Simulation summary

antimony-doped diamond (Fd-3m, 0.781% of C sites substituted, 1.4×10²¹ cm⁻³) (periodic array of neutral dopants, at the undoped r2SCAN lattice, no spin-orbit coupling) was studied in r2SCAN meta-GGA (remark: not checked against measurements), where its shift of the lowest split CBM level upon doping equals -0.182 eV, its lowest-sublevel spectral weight of the split conduction band minimum (CBM) equals 50 %, its doping-induced shift of the second-lowest level of the split conduction band edge equals -0.041 eV and its spectral weight of the second-lowest level of the split conduction band edge equals 46 %.
Within RPBE-D3//r²SCAN+rVV10, CO adsorbed on clean zinc-blende ZnS(110) (coverage 0.82 per nm², intact) (remark: the same calculation in r2SCAN+rVV10 missed its lab check) is found to have an adsorption energy E<sub>ads</sub> (negative = exothermic) of -0.32 eV.
Cleavage on the (110) plane of RuO2 (P42/mnm) (rutile-type structure) was studied in r2SCAN meta-GGA (remark: this method missed its lab check; leaves out plastic flow and lattice trapping), where its ideally brittle (Griffith) mode I toughness, minimised over crack front orientation equals 0.80 MPa m^0.5 and its maximum Griffith mode-I fracture toughness over crack-front directions equals 1.08 MPa m^0.5.
Within rev-vdW-DF2, the reaction Cu(acac)2(g) + 4 AlCl3(g) → Cu(s) + 4 AlCl(g) + 3 C2H2(g) + 4 CO(g) + 8 HCl(g) (acac: acetylacetonate) (remark: this method missed its lab check, putting depositions too far uphill) is found to have a reaction energy without zero-point or thermal corrections of 26.22 eV, a free energy of reaction, ΔG<sub>r</sub>, at 200 °C and a partial pressure of 1 bar for each gas of 14.82 eV, a free energy of reaction, ΔG<sub>r</sub>, at 300 °C and a partial pressure of 1 bar for each gas of 12.76 eV and a free energy of reaction, ΔG<sub>r</sub>, at 400 °C and a partial pressure of 1 bar for each gas of 10.69 eV.
Within r²SCAN molecular dynamics, one impact of a neutral 25 eV Xe atom on bare monoclinic HfO<sub>2</sub>(-111) slab (incident along the normal, aimed at a point 0.1 Å from the highest Hf atom, on a line that passes 1.69 Å from O at the top and 0.10 Å from Hf 0.9 Å below the top, slab at 0 K, depths below the host's highest atom, negative above it) (remark: the total energy wasn't well conserved; one trajectory, not a mean) is found to have a total kinetic energy of the slab atoms after 1.3 fs of 0.00 eV, a total kinetic energy of the slab atoms after 11.6 fs of 0.00 eV, a total kinetic energy of the slab atoms after 22.3 fs of 0.00 eV, a total kinetic energy of the slab atoms after 33 fs of 0.04 eV, a total kinetic energy of the slab atoms after 43.8 fs of 0.29 eV and a total kinetic energy of the slab atoms after 55.7 fs of 5.52 eV.
A surface N atom (bonded to H and 2 Si; donating an H bond to N; level with the adsorbate-free surface's top heavy atom) beside reacted Hf(NMe2)4 (split into C6H17HfN3 (on N and Si), H (on N) and C2H6N (on Si)) on clean β-Si<sub>3</sub>N<sub>4</sub>(10-10) surface (coverage 0.76 per nm²) was studied in r²SCAN on r²SCAN+rVV10 geometries (remark: other products may be lower), where its net Bader charge of the nitrogen atom in the ground state equals -2.05 e and its Bader charge on core-ionised N, counting the hole's positive charge equals -1.59 e.
Within HSE06 hybrid DFT, Al on La's site next to a vacancy of O in hexagonal La2O3 (P-3m1) (charge +1, spin 1/2, on the O site with 6 La at a mean 2.73 Å, about Cs symmetry, nucleus: La with 6 O at 2.32 to 2.70 Å, 4.15 Å from the atom with the most spin, mean of 2 alike) is found to have an atomic spin population (Voronoi partitioning) of 0.103 electrons, a s-orbital spin population in the atom's PAW sphere of 0.002 electrons, a site-projected net spin of p character (PAW sphere) of 0.007 electrons, an integrated d spin density inside the atomic PAW sphere of 0.013 electrons and a f component of the site's PAW-sphere spin magnetisation of 0.005 electrons.
the first intermediate in the aqueous cleavage of the Ge-Ge bond of Ge(OGeH3)3-GeH3 (a cluster model of germanium under its native oxide) by F⁻ (3 further explicit waters, etchant at 1 mol/L, associative path; at this point: adduct) was studied in ωB97M-V/SMD//B3LYP-D4, where its Ge(central)–Ge(leaving) Wiberg index equals 0.89, its IAO partial charge of the central Ge equals 1.33 e, its leaving-germanium IAO charge equals 0.23 e and its Ge-F Wiberg bond order (new bond) equals 0.36.
Within r²SCAN ΔSCF on r²SCAN+rVV10 geometries, a B atom (in BCl2; bonded to 2 Cl, and to 3 W of the surface) of the adsorbed product of the step BCl3 → BCl2* + Cl* on bare W(110) (coverage 0.88 per nm²) (remark: its lab check passed, but had no case like this; the product may have lower forms) is found to have an E<sub>B</sub>(B 1s) (E<sub>F</sub> = 0, calibrated to one experimental line) of 189.67 eV.
the homogeneous gas reaction VOCl<sub>3</sub> + Si<sub>2</sub>H<sub>6</sub> → V(SiH<sub>3</sub>O)(SiH<sub>3</sub>)Cl<sub>3</sub> (addition route) was studied in ωB97X-D3(BJ), where its ΔS‡(298 K, 1 bar) relative to separated reactants on the singlet surface equals -178.1 J/(mol K) and its zero-point energy correction to the activation enthalpy from separated reactants (singlet pathway) equals 8.6 kJ mol⁻¹.
Within DFT (PBEsol), the band of the skeletal bend at N bonded to two C and Si (mixed with the torsion of CH3 bonded to C; skeletal bend at CH2 bonded to C and N; the 3rd highest in wavenumber of 3 such; one mode per cell) at the reacting site before the step O-SiH2(NEt2)* + H2O → O-SiH2(OH)* + HNEt2 (earlier: SiH2(NEt2)2 binds at O-H and loses NEt2 as HNEt2) on amorphous InGaZnO<sub>4</sub> surface model (OH coverage = 6.9 nm⁻²) (1.2 nm² cell) (remark: such values missed their lab check in r2SCAN+rVV10; one small patch, and a learned potential made the glass) is found to have a harmonic frequency ω of 293 cm⁻¹.
CoFe (Pm-3m) (in shear on (110) along [1-11], other stresses relaxed) was studied in DFT (PBEsol), where its ΔV/V<sub>0</sub> at shear strain γ = 1.4% equals 0.0 %, its ΔV/V<sub>0</sub> at shear strain γ = 3.5% equals 0.0 %, its ΔV/V<sub>0</sub> at shear strain γ = 7% equals 0.0 %, its ΔV/V<sub>0</sub> at shear strain γ = 10.5% equals 0.1 %, its ΔV/V<sub>0</sub> at shear strain γ = 14% equals 0.1 % and its ΔV/V<sub>0</sub> at shear strain γ = 16.2% equals 0.0 %.
A Rh-on-Si substitution in zinc-blende GeSi (ordered model, neutral, 1 unpaired electron) was studied in r²SCAN + T-matrix and Boltzmann transport (remark: this method missed its lab check; leaves out scattering by the defect's spin or reorientation; rough, as its electronic state depends on the k-points; the real, disordered material conducts heat much less well), where its threshold defect concentration (10% decrease in lattice thermal conductivity κ<sub>lat</sub>, 300 K) equals 5.5e+17 per cm³ and its threshold defect concentration (50% decrease in lattice thermal conductivity κ<sub>lat</sub>, 300 K) equals 1.3e+19 per cm³.
Within optB88-vdW//rev-vdW-DF2, HfH(NH<sub>2</sub>)Cl<sub>2</sub>(ads) on HfN(100) with Hf/N termination (remark: the same calculation in rev-vdW-DF2 missed its lab check) is found to have a formation energy referenced to solid Hf and gas-phase HCl, NH<sub>3</sub> and H<sub>2</sub> of -7.71 eV.
Within HSE06 hybrid DFT, a Tc-on-Ti substitution in antiferrodistortive SrTiO<sub>3</sub> (charge 0, spin 3/2, about C1 symmetry, nucleus: Tc with 6 O at 1.97 to 2.00 Å, part of the defect and with the most spin) (remark: not checked against measurements; some of the distortion may be the host's own; the sign means little, as η is near 1) is found to have an e²qQ/h of ⁹⁹Tc of 1.12 MHz and an asymmetry parameter η of 0.97.
Within r2SCAN meta-GGA, a C-on-O substitution next to a C-on-O substitution in α-Al<sub>2</sub>O<sub>3</sub> (charge +1, C1 symmetry, atom: the other of the defect's two C, with 1 C, 3 Al and 1 O as neighbours) is found to have an on-site force constant along the stiffest axis (all other atoms fixed) of 54.8 eV/Å², a middle eigenvalue of the on-site force-constant matrix with all other atoms held fixed of 19.0 eV/Å² and a lowest eigenvalue of the single-atom Hessian (all other atoms frozen) of 10.5 eV/Å².
a Si dangling bond (backed by two Si and one Ge) near the interface of HfO2/SiO2 on Si0.75Ge0.25(001) strained to Si (0.4 Å into the Si0.75Ge0.25 from interface 1, the upper (001) face of Si0.75Ge0.25 against SiO2, total charge 0, reaction: Si-H + H′2 → Si-H′ + HH′) was studied in HSE06 + transition-state theory with a kT/h prefactor (remark: one path at one site in one model; more than one step, with one saddle converged; this method missed its lab check), where its log10(k<sub>forward</sub> [s⁻¹]), ZPE included, at 125 °C equals -21.4, its log10(k<sub>forward</sub> [s⁻¹]), ZPE included, at 400 °C equals -7.1, its log10 of the reverse-reaction rate per second with zero-point vibrational energy correction, 125 °C equals -17.6 and its log10 of the reverse-reaction rate per second with zero-point vibrational energy correction, 400 °C equals -4.9.
the reaction Co(EtCp)2* + O* → Co(cyclo[C(CHCH3)CHCHCHCH])(EtCp)* + OH* on Co(0001) was studied in harmonic transition-state theory on rev-vdW-DF2 (remark: this method missed its lab check on barriers; an adsorbate's ring lies on the surface, and has nearly left its metal; no saddle, and the path may rise further), where its log10 of the backward rate constant in site⁻¹ s⁻¹ at 300 °C and unit coverages equals -2.0.
An O atom (bonded to 1 Ga and 2 Zn; 3.57 Å from the defect) at an O vacancy holding two H (charge +2; as one H on metal and a hydroxyl; the missing O was bonded to 1 Ga and 3 Zn; nearest metals Ga at 1.7 Å, Zn at 2.3 Å, Zn at 2.8 Å, Zn at 3.0 Å and Zn at 3.4 Å) in a-Ga-Zn-O (cation ratio Ga:Zn = 1:2) was studied in HSE06 on r²SCAN geometries (remark: such values missed their lab check; a learned potential made the glass), where its oxygen-17 quadrupolar coupling C_Q equals -3.69 MHz.
Within r²SCAN+rVV10//rev-vdW-DF2, the reaction AlFI* → AlI* + F* on Al-terminated D023-ZrAl3(110) (remark: this method puts whole depositions too far uphill) is found to have a reaction energy with each species adsorbed separately of 0.18 eV.
An O atom (bonded to 1 H at 1.00 Å, 1 Hf at 2.22 Å and 2 In at 2.31 to 2.35 Å; bonded to the added H; 0.7 Å into the amorphous In2O3 from the interface) at interstitial H (charge +1; 1.0 Å into the amorphous In2O3 from the interface) in a stack of amorphous HfO2 on amorphous In2O3 was studied in r²SCAN ΔSCF on HSE06 geometries (remark: atoms' shifts narrowly missed their lab check; one small model of the interface), where its O 1s core-level shift (CLS) referenced to the same atom in the defect-free cell equals 1.79 eV.
A Sn-on-Cd substitution in Mg<sub>3</sub>CdTe<sub>4</sub> (P-43m) (an ordered alloy) was studied in HSE06 hybrid DFT, where its ZPL position for electron capture by a center of charge +1 equals 1.51 eV, its Franck-Condon shift d<sub>FC</sub> for capture of an electron by a center of charge +1 equals 0.40 eV, its ⟨ħω⟩ (e⁻ capture, initial q = +1) equals 21 meV, its S (Huang–Rhys, lower bound) for e⁻ capture at q = +1 equals 19.0, its classical energy barrier to non-radiative electron capture by the defect in charge state +1 equals 0.77 eV and its E<sub>em</sub> (radiative e⁻ capture, initial charge +1) equals 1.11 eV.
The ligand transfer F* + BCl3 → Cl* + BFCl2, which hands Cl to a top Zn atom (originally bonded to 4 F and 1 O; already with 1 Cl in place of as many F) on fluorinated w-ZnO(10-10) (11.9 F/nm²) (1.34 nm² cell) was studied in r²SCAN+rVV10 (remark: the surface is metastable, as it has a lower form), where its ZPVE correction to the adsorption energy before reaction equals 0.04 eV and its ΔE<sub>ZPE</sub> for the reaction, from isolated reactants to isolated products equals 0.02 eV.
Within PBEsol on r²SCAN geometries, vacancy-mediated Y diffusion in Ta<sub>2</sub>AlC (P6<sub>3</sub>/mmc) (starting from Y on Al's site and a vacancy of Al, whose lowest pair has Y moved to Ta's site) (remark: the same calculation in r2SCAN missed its lab check; an upper bound; diffusion in real samples may be far faster) is found to have an equilibrium-vacancy diffusion activation energy with μ_Al set to bulk Al of 3.79 eV.
Within r²SCAN+rVV10, an N atom (bonded to 2 C and Hf; accepting an H bond from N; one of 3 alike) of intact adsorbed Hf(NMe2)4 on AlN(10-10) surface with every topmost Al capped by one NH<sub>2</sub> and every topmost N by one H (coverage 1.08 per nm²) is found to have a minimum bond distance r<sub>min</sub>(N–C) of 1.44 Å, a distance from N to its farthest bonded C neighbor of 1.45 Å, a nitrogen–hafnium bond length of 2.06 Å, a d(H···A) of the H-bond accepted from N of 2.21 Å and a z coordinate relative to the highest non-hydrogen atom of the slab without adsorbate of 2.6 Å.
Within HSE06 hybrid DFT, a Ge-on-Zr substitution next to the O self-interstitial in monoclinic ZrO<sub>2</sub> (P2<sub>1</sub>/c) (charge +1, spin 1/2, about C1 symmetry, nucleus: O with 1 O at 1.32 Å, 1 Ge at 1.97 Å and 2 Zr at 2.56 to 2.83 Å, part of the defect, 1.32 Å from the atom with the most spin) is found to have a site-projected net spin of p character (PAW sphere) of 0.385 electrons.
C at the Rh(111)/β-Si<sub>3</sub>N<sub>4</sub>(0001) coincidence interface (one solute atom per 1.56 nm², matched at 25:3 surface cells, rotated by 30°, Si3N4 strained by 2% and 2%) was studied in DFT (PBEsol) (remark: the same calculation in r2SCAN missed its lab check; an idealized interface, with no sites tried inside the Si3N4; the fracture surfaces are metastable; includes a transfer of charge that parted faces wouldn't have), where its solute-induced change in the work of separation per solute atom in the Rice-Wang model, solute on the Si<sub>3</sub>N<sub>4</sub> side after fracture (negative = embrittling) equals 1.35 eV.
Within RPBE//rev-vdW-DF2, the reaction Rh(CH2CHCHCH2)(Cp)* + O* → Rh(CH2CHCHCH2)* + cyclo[CH(O)CHCHCHCH]* on Rh(211) (remark: the path may rise further; a much lower path may exist; only an estimate, as no saddle converged) is found to have an activation barrier with respect to the separately adsorbed reactants of 3.06 eV.
Within DFT (PBEsol), the band of the umbrella of CH3 bonded to Ga (2 modes per cell) at the reacting site after the step Hf-O-H* + GaMe3 → Hf-O-GaMe2* + CH4 (earlier: HfCl4 binds at O-H and loses Cl as HCl, then H2O replaces the grafted group's Cl with OH, releasing HCl (three times)) on α-cristobalite SiO<sub>2</sub>(101) slab bearing 4.9 single silanols (≡Si-OH) per square nanometer of surface (1.6 nm² cell) (remark: such values missed their lab check in r2SCAN+rVV10; the product may have lower forms) is found to have an intensity-weighted centroid of the harmonic frequencies of 1171 cm⁻¹.
the reaction SiH3CH3* → SiH2CH3* + H* on Si-terminated C54-TiSi2(111) precovered with 17.6 Ti per nm² (1.36 nm² cell) was studied in rev-vdW-DF2 (remark: this method missed its lab check on clean surfaces' barriers; the program warned about an electronic state), where its E<sub>TS</sub> − E(gas-phase reactant) equals -2.17 eV.
A C interstitial defect in MgO (Fm-3m) (charge +4, no free-carrier scattering, 1e20 defects/cm³) was studied in PBEsol (partly with r²SCAN force constants) + T-matrix and Boltzmann transport (remark: the same calculation in r2SCAN missed its lab check on dopants that give free carriers; the defect's scattering is probably a little low), where its LTC at 300 K with the defect modelled as massless and altering only the interatomic force constants equals 32.5 W/(m·K).
An O atom (bonded to 3 Ga; 2.89 Å from the defect) at an O vacancy holding one H (charge +1; as H on metal; the missing O was bonded to 2 Ga and 1 Zn; nearest metals Ga at 1.8 Å, Zn at 2.0 Å, Ga at 2.8 Å, Ga at 3.5 Å and Ga at 3.6 Å) in a-Ga-Zn-O (cation ratio Ga:Zn = 1:1) was studied in r2SCAN meta-GGA (remark: not checked against measurements; a learned potential made the glass; without the cell's charged background, about 0.2 eV higher per unit of positive charge; with the core hole its sign may differ), where its initial-state O 1s binding energy relative to the average for oxygen in the defect-free film equals 0.50 eV and its initial-state O 1s core-level shift (CLS) from the same atom's binding energy in the pristine structure equals 0.14 eV.